Calculations on Li2LaScCd2Sb2As2 (P-3m1) (temperature: 300, bands: hse06, doping: 20) with Boltzmann transport at a constant relaxation time (r2SCAN's bands fitted to HSE06's, with spin-orbit coupling) yield a Seebeck coefficient at room temperature and an electron concentration of 10²⁰ cm⁻³ in the constant relaxation time approximation of -214 uV/K, an n-type conductivity mass at room temperature and a doping level of 10²⁰ cm⁻³ of 0.62 m₀, a complexity factor (n-type, 10²⁰ carriers/cm³, 300 K) of 7.4, a peak thermoelectric power factor (PF) for electrons at room temperature with a constant relaxation time of 10 fs of 25.4 μW/(cm K²), an n-type PF_max (best axis, 300 K, τ = 10 fs) of 35.8 μW/(cm K²) and a peak σS² along the most favorable axis relative to σS² along the least favorable axis at equal n-type doping (300 K) of 7.1.

Calculations on stannite Cu2HgSnTe4 (temperature: 300, bands: hse06, doping: 20) with Boltzmann transport at a constant relaxation time (r2SCAN's bands fitted to HSE06's, with spin-orbit coupling) yield a Seebeck coefficient at room temperature and an electron concentration of 10²⁰ cm⁻³ in the constant relaxation time approximation of -45 uV/K, an n-type conductivity mass at room temperature and a doping level of 10²⁰ cm⁻³ of 0.21 m₀, a complexity factor (n-type, 10²⁰ carriers/cm³, 300 K) of 1.9, a peak thermoelectric power factor (PF) for electrons at room temperature with a constant relaxation time of 10 fs of 3.8 μW/(cm K²), an n-type PF_max (best axis, 300 K, τ = 10 fs) of 3.9 μW/(cm K²) and a peak σS² along the most favorable axis relative to σS² along the least favorable axis at equal n-type doping (300 K) of 1.1.

With Boltzmann transport at a constant relaxation time (r2SCAN's bands fitted to HSE06's, with spin-orbit coupling), we obtain for La2BiO2 (Cmcm) (temperature: 300, bands: hse06, doping: 20) a Seebeck coefficient at room temperature and an electron concentration of 10²⁰ cm⁻³ in the constant relaxation time approximation of -7 uV/K, an n-type conductivity mass at room temperature and a doping level of 10²⁰ cm⁻³ of 0.38 m₀, a complexity factor (n-type, 10²⁰ carriers/cm³, 300 K) of 9.6, a Seebeck coefficient at room temperature and a hole concentration of 10²⁰ cm⁻³ in the constant relaxation time approximation of 123 uV/K, a conductivity effective mass at a hole concentration of 10²⁰ cm⁻³ and 300 K of 0.14 m₀ and a Fermi surface complexity factor at room temperature for a hole concentration of 10²⁰ cm⁻³ of 36.0.

Calculations on Ag3SbTe4 (I-42m) (temperature: 300, bands: hse06, doping: 20) with Boltzmann transport at a constant relaxation time (r2SCAN's bands fitted to HSE06's, with spin-orbit coupling) yield a Seebeck coefficient at room temperature and an electron concentration of 10²⁰ cm⁻³ in the constant relaxation time approximation of -74 uV/K, an n-type conductivity mass at room temperature and a doping level of 10²⁰ cm⁻³ of 0.38 m₀, a complexity factor (n-type, 10²⁰ carriers/cm³, 300 K) of 1.7, a peak thermoelectric power factor (PF) for electrons at room temperature with a constant relaxation time of 10 fs of 4.6 μW/(cm K²), an n-type PF_max (best axis, 300 K, τ = 10 fs) of 5.2 μW/(cm K²) and a peak σS² along the most favorable axis relative to σS² along the least favorable axis at equal n-type doping (300 K) of 1.5.

With Boltzmann transport at a constant relaxation time (r2SCAN's bands fitted to HSE06's, with spin-orbit coupling), we obtain for CdAs2 (P41212) (temperature: 300, bands: hse06, doping: 20) a Seebeck coefficient at room temperature and an electron concentration of 10²⁰ cm⁻³ in the constant relaxation time approximation of -81 uV/K, an n-type conductivity mass at room temperature and a doping level of 10²⁰ cm⁻³ of 0.28 m₀, a complexity factor (n-type, 10²⁰ carriers/cm³, 300 K) of 3.2, a peak thermoelectric power factor (PF) for electrons at room temperature with a constant relaxation time of 10 fs of 3.6 μW/(cm K²), an n-type PF_max (best axis, 300 K, τ = 10 fs) of 3.9 μW/(cm K²) and a peak σS² along the most favorable axis relative to σS² along the least favorable axis at equal n-type doping (300 K) of 1.3.

Calculations on Cu2ZnGeTe4 (I-42m) (temperature: 300, bands: hse06, doping: 20) with Boltzmann transport at a constant relaxation time (r2SCAN's bands fitted to HSE06's, with spin-orbit coupling) yield a Seebeck coefficient at room temperature and an electron concentration of 10²⁰ cm⁻³ in the constant relaxation time approximation of -58 uV/K, an n-type conductivity mass at room temperature and a doping level of 10²⁰ cm⁻³ of 0.27 m₀, a complexity factor (n-type, 10²⁰ carriers/cm³, 300 K) of 1.9, a peak thermoelectric power factor (PF) for electrons at room temperature with a constant relaxation time of 10 fs of 3.7 μW/(cm K²), an n-type PF_max (best axis, 300 K, τ = 10 fs) of 4.1 μW/(cm K²) and a peak σS² along the most favorable axis relative to σS² along the least favorable axis at equal n-type doping (300 K) of 1.4.